DFT results

GW (G0W0@PBE) predicts that ordered WSe₀.₅Te₁.₅ (space group P3m1, trigonal) (remark: doubtful) has a calculated band gap of 1.00 eV. DFT-LDA predicts that a free-standing 2D crystal of VSn₂Se₆ has a density of states within about 0.2 eV of the Fermi level of 0.518 states/eV per atom, a spin polarisation near the Fermi level of 52.81 % and a largest spin moment on one atom of 0.921 μB. SevenNet-0 (machine-learned potential) gives ordered Sc₀.₆In₀.₄N (space group I4/mmm, tetragonal) (+0.75% uniaxial strain along [001]) an energy relative to the unstrained cell of 0.504 meV/atom and a uniaxial stress, positive in tension of 1.756 GPa. MACE-MPA-0+D3(BJ) (machine-learned potential) predicts that SnTi₂PbO₆ (space group P4/mmm, tetragonal) has a volume of 12.2 Å³ per atom. PBE+D3(BJ) predicts that ordered In₀.₅Ga₀.₅S₀.₅Se₀.₅ (space group P6̄m2, hexagonal) has a mean electron mass of 0.13 electron masses. r2SCAN+rVV10 gives In2S3 (space group R-3m) (+1.5% biaxial strain in the (0001) plane, other dimensions held) an energy relative to the unstrained cell of 4.979 meV/atom and a mean in-plane stress, positive in tension of 2.388 GPa. PBE+D3(BJ) predicts that TiMoS₄ (space group P3̄m1, trigonal) has a volume of 17.7 Å³ per atom. r²SCAN predicts that a sheet of GeCl2 has a calculated smallest direct gap of 3.563 eV.